Computed values

[r2SCAN] Np1 O6 Ti2 (C2/m): ΔE_hull = 0.0 meV/atom, E_coh = 6.88 eV atom⁻¹, mass density = 6.39 g/cc, ΔHf (incl. SOC) = -3.460 eV atom⁻¹